DFT results

When SnO(SO$_4$) (C2/c) is calculated with derived from HSE06, and from the Bethe-Salpeter equation (on r²SCAN's bands, from G0W0's gap), with any spin-orbit correction, the optical gap (first bright exciton, SOC-corrected) is 5.29 eV. We ran r2SCAN on Nb3C (Immm) and found that its crystallographic density D$_x$ is 7.99 g/cm3, its cohesive energy E$_c$ is 6.84 eV/atom and its electronic density of states at the Fermi level N(E$_F$) is 0.72 per eV per atom. We ran r2SCAN on Ba$_2$NbN$_3$ (C2/c) and found that its shear modulus G is 31 GPa and its Young modulus is 81 GPa. We ran r2SCAN on YCI (C2/m) and found that its photon-energy span of the optically clear window above the lowest-lying plasmon mode is 0.35 eV, its bandwidth of hyperbolic dispersion is 1.82 eV, its C* (CIE L*C*h) is 17, its CIE L* is 55, its redness (a*) is 16 and its CIELAB b* is 5. We ran r2SCAN on the Li$_2$Cu$_3$ (010) surface (P$\bar{1}$) and found that its WF is 2.97 eV. When GeSCl2 (Pnna) is calculated with r2SCAN, the cell volume per atom is 30.8 Å3/atom. We ran r2SCAN on Hf$_2$Mo$_2$C$_3$ (R$\bar{3}$m) and found that its shear modulus G is 139 GPa and its Young modulus is 355 GPa. When Bi$_6$TaO$_{12}$ (R$\bar{3}$) is calculated with r2SCAN, the bandwidth of hyperbolic dispersion is 0.15 eV, the C* (CIE L*C*h) is 4, the CIE L* is 47, the redness (a*) is -2, the CIELAB b* is -3 and the minimum ħω_p over polarizations is 0.94 eV. When Zr3SiO8 (I-42m) is calculated with r2SCAN, the shear modulus G is 40 GPa and the Young modulus is 114 GPa. We ran r²SCAN+rVV10 on MgAs$_2$ (P2$_1$/c) and found that its bulk modulus K is 43 GPa. We ran r²SCAN+rVV10 on the BiSc$_6$Te$_5$ (131) surface (C2/m) and found that its surface energy is 0.58 J/m2. When LiTaO3 (R3c) is measured, the electronic permittivity is 4.53 (single crystal, along c, 300 K, infrared reflectivity fit). We ran HSE06 on ferroelectric LiTaO$_3$ (R3c) and found that its optical permittivity ε$_{opt}$ is 4.32, its frequency of the softest optical mode at the Brillouin-zone center is 145 1/cm and its frequency of the highest optical mode at the Γ point (LO–TO splitting included) is 933 1/cm. When Cu$_2$CdGeTeS$_3$ (Cm) is calculated with r2SCAN, the formation energy per atom is -0.42 eV/atom. When NaCrW$_2$O$_8$ (P2/c) is calculated with r²SCAN+U, the crystallographic density D$_x$ is 6.81 g/cm3 and the decomposition energy ΔE$_d$ (compound minus competing phases) is -8 meV/atom. We ran DD-r²SCANH on TiSi$_2$O$_6$ (C2/c) and found that its smallest vertical gap relative to the band gap E$_g$, both from DD-r2SCANH is 0.03 eV. We ran r2SCAN on Ti$_5$Ru (C2/m) and found that its plasma frequency anisotropy ω$_p$,mid/ω$_p$,max along the principal axes is 0.85, its solar absorption efficiency of a flat surface is 42 %, its luminous transmittance in daylight (10 nm film) is 16 %, its localized surface plasmon resonance quality factor −ε$_1$/ε$_2$ at 633 nm is 0.00, its R(633 nm) is 55 % and its difference in %R between polarizations (λ = 633 nm) is 3 points. We ran PBEsol+DMFT at 600 K with no U on the anions on BaMn2O4 (Pbcm) (double counting: following, bands: pbesol, kelvin: 600, wavelength: 633) and found that its calculated paramagnetic bandgap E$_g$ in the dynamical mean-field theory optics calculation is 1.7 eV, its DMFT reflectance at 633 nm is 18 %, its optical absorption coefficient α at λ = 633 nm (DMFT) is 2.8 per μm, its E(α = 5 μm⁻¹) in DMFT (insulator) is 2.4 eV and its fraction of incident solar energy absorbed by the 200 nm insulating layer in DMFT is 30 %. When CoAl$_6$Ge$_2$ (P$\bar{6}$2m) is calculated with r²SCAN+rVV10, the majority-minus-minority spin polarisation of the current is 0.00 %, the r.m.s. velocity on the Fermi surface is 9.30 10⁵ m/s, the lowest intraband plasma frequency over all polarization directions is 3.80 eV, the resistivity–mean free path product is 19.3 10⁻¹⁶ Ω m², the resistivity–mean free path product along the most favorable axis is 11.1 10⁻¹⁶ Ω m² and the ρ$_{0λ}$ along the worst transport axis is 30.5 10⁻¹⁶ Ω m². When SbO(AsO$_4$) (P2$_1$2$_1$2$_1$) is calculated with HSE06, the calculated smallest direct gap is 3.95 eV, the crystallographic density D$_x$ is 4.57 g/cm3 and the decomposition energy ΔE$_d$ (compound minus competing phases) is -96 meV/atom. We ran r2SCAN on MgGa3 (Pm-3m) and found that its shear modulus G is 17 GPa and its Young modulus is 46 GPa. When Sb2O(SO4)2 (P41212) is calculated with HSE06, the formation energy per atom is -1.34 eV/atom. We ran r²SCAN+rVV10 on ZnGeAsP (I2$_1$2$_1$2$_1$) and found that its crystallographic density D$_x$ is 4.84 g/cm3, its decomposition energy ΔE$_d$ (compound minus competing phases) is 7 meV/atom and its cohesive energy E$_c$ is 3.33 eV/atom. When AgZnGaSe$_3$ (Cc) is calculated with r2SCAN, the formation energy per atom is -0.63 eV/atom. We ran PBEsol on full-Heusler MgPd$_2$Sb and found that its crystallographic density D$_x$ is 8.87 g/cm3, its decomposition energy ΔE$_d$ (compound minus competing phases) is 5 meV/atom and its electronic density of states at the Fermi level N(E$_F$) is 0.32 per eV per atom. We ran r²SCAN, quasi-harmonic to first order on Cu$_{13}$Al$_3$ (Amm2) and found that its average linear CTE at 300 K (r2SCAN) is 14.95 ppm/K, its linear thermal expansivity α averaged from 300 K to 1000 K using the r2SCAN meta-GGA is 15.7 ppm/K, its r2SCAN Grüneisen parameter γ at 300 K is 2.04 and its thermal pressure coefficient αK_T at 300 K calculated with r²SCAN is 6.62 MPa/K. We ran HSE06 with spin-orbit coupling where it matters, averaged at 300 K, over all directions on Cu$_6$GeWS$_8$ (F$\bar{4}$3m) and found that its ⟨m$_h$*⟩ (HSE06) is 1.21 m₀. When Zr$_4$AlGe$_7$ (I$\bar{4}$m2) is calculated with r2SCAN, the cell volume per atom is 18.1 Å3/atom. We ran r²SCAN+D4 on LaSb$_3$O$_9$ (Cmcm) and found that its total magnetic moment per atom is 0.00 μ_B/atom. We ran r²SCAN+rVV10 on Sc$_2$N (R$\bar{3}$m) and found that its cell volume per atom is 15.8 Å3/atom. We ran Meep, on r²SCAN on ZrBi (Cmcm) and found that its wire-grid PER at 365 nm is 37.3 dB and its wire-grid polarizer transmittance at 365 nm is 64 %. We ran Boltzmann equation in r²SCAN on Mg$_2$Si$_2$As$_3$P (C2) and found that its relative coherence contribution to the lattice thermal conductivity at 300 K (BTE, r2SCAN) is 0.32 %, its anisotropy factor κ$_{lat}$(max)/κ$_{lat}$(min) at T = 300 K from the BTE with the r2SCAN meta-GGA is 1.08, its smallest eigenvalue of the κ$_L$ tensor at 300 K (r2SCAN-BTE) is 17.09 W m-1 K-1, its mean relative phonon linewidth at 300 K (r2SCAN) is 0.6 % and its orientationally averaged κ$_{lat}$ at 300 K from r2SCAN is 17.74 W m-1 K-1. When NaPdPS$_4$ (I4/mcm) is calculated with r²SCAN+rVV10, the crystallographic density D$_x$ is 2.99 g/cm3, the decomposition energy ΔE$_d$ (compound minus competing phases) is -13 meV/atom and the cohesive energy E$_c$ is 3.72 eV/atom.